Crystal & Case & Functional & IAO-derived charge of the titanium center [e] & IAO charge on the leaving O [e] \\
\hline
transition state 2 of the aqueous-phase Ti(OH)₂F-OTi(OH)₃ + HCl reaction (Ti–O scission, cluster model of TiO₂) & 3 further explicit waters, etchant at 1 mol/L, its parts already together, a path on which the metal first binds the new group; at this point: Ti-O breaks & ωB97M-V/SMD//B3LYP-D4 & 1.36 & -0.78 \\